AlSb (F-43m, cubic), phosphorus at the aluminum position (P(Al)), neutral charge state
functional: PBEsol (partly with r2SCAN force constants) + T-matrix and Boltzmann transport
remark: the same calculation in r2SCAN missed its lab check; from a small supercell, whose images affect the defect strongly
defect density required to reduce the lattice thermal conductivity by 10% at 300 K: 1.9e+18 cm⁻³
defect density required to reduce the lattice thermal conductivity by 50% at 300 K: 4.3e+19 cm⁻³

4H-SiC, gallium at the carbon position (Ga(C)), polytype 4H, C h-site, defect charge +2, spin 2S = 3, no carrier-phonon scattering, orientational average
functional: HSE06 (partly with r2SCAN force constants) + T-matrix and Boltzmann transport
remark: the same calculation in r2SCAN missed its lab check on dopants that give free carriers; the defect's scattering is probably a little low; leaves out scattering by the defect's spin or reorientation; from a small supercell, whose images affect the defect strongly
defect density required to reduce the lattice thermal conductivity by 10% at 300 K: 1.4e+18 cm⁻³
defect density required to reduce the lattice thermal conductivity by 50% at 300 K: 4.2e+19 cm⁻³

c-BN, carbon in an interstitial position (C(i)), q = +1, 1 unpaired spin, without phonon-carrier scattering
functional: HSE06 (partly with r2SCAN force constants) + T-matrix and Boltzmann transport
remark: the same calculation in r2SCAN missed its lab check on dopants that give free carriers; the defect's scattering is probably a little low; leaves out scattering by the defect's spin or reorientation; from a small supercell, whose images affect the defect strongly
defect density required to reduce the lattice thermal conductivity by 10% at 300 K: 4.6e+18 cm⁻³
defect density required to reduce the lattice thermal conductivity by 50% at 300 K: 7.5e+19 cm⁻³

cubic BAs (F-43m), O on As's site, charge -1, 2 unpaired electrons, O relaxed off the site, no free-carrier scattering
functional: HSE06 (partly with r2SCAN force constants) + T-matrix and Boltzmann transport
remark: the same calculation in r2SCAN missed its lab check on dopants that give free carriers; leaves out scattering by the defect's spin or reorientation; from a small supercell, whose images affect the defect strongly
defect density required to reduce the lattice thermal conductivity by 10% at 300 K: 3.3e+17 cm⁻³
defect density required to reduce the lattice thermal conductivity by 50% at 300 K: 3.4e+18 cm⁻³

monoclinic ZrO2 (P21/c), Sb on Zr's site, charge +1, no free-carrier scattering, averaged over directions
functional: PBEsol (partly with r2SCAN force constants) + T-matrix and Boltzmann transport
remark: the same calculation in r2SCAN missed its lab check on dopants that give free carriers; the defect's scattering is probably a little low; the host's anharmonic force constants fit less well than usual
defect density required to reduce the lattice thermal conductivity by 10% at 300 K: 5e+19 cm⁻³

β-Ga2O3 (C2/m, monoclinic), gold at the gallium position (Au(Ga)), direction-averaged, octahedral Ga position, defect charge +2, carrier scattering of phonons omitted
functional: PBEsol (partly with r2SCAN force constants) + T-matrix and Boltzmann transport
remark: the same calculation in r2SCAN missed its lab check on dopants that give free carriers; the defect's scattering is probably a little low
defect density required to reduce the lattice thermal conductivity by 10% at 300 K: 5.7e+19 cm⁻³
defect density required to reduce the lattice thermal conductivity by 50% at 300 K: 8.1e+20 cm⁻³

cubic diamond (C), oxygen in an interstitial position (O(i)), neutral charge state
functional: PBEsol (partly with r2SCAN force constants) + T-matrix and Boltzmann transport
remark: the same calculation in r2SCAN missed its lab check; from a small supercell, whose images affect the defect strongly
defect density required to reduce the lattice thermal conductivity by 10% at 300 K: 4.7e+18 cm⁻³
defect density required to reduce the lattice thermal conductivity by 50% at 300 K: 6.7e+19 cm⁻³

alpha-Al2O3, potassium at the aluminum position (K(Al)), charge state -2, off-center K, phonon-carrier scattering neglected, directionally averaged
functional: HSE06 (partly with r2SCAN force constants) + T-matrix and Boltzmann transport
remark: the same calculation in r2SCAN missed its lab check on dopants that give free carriers; the defect's scattering is probably a little low
defect density required to reduce the lattice thermal conductivity by 10% at 300 K: 2.8e+19 cm⁻³
defect density required to reduce the lattice thermal conductivity by 50% at 300 K: 4.9e+20 cm⁻³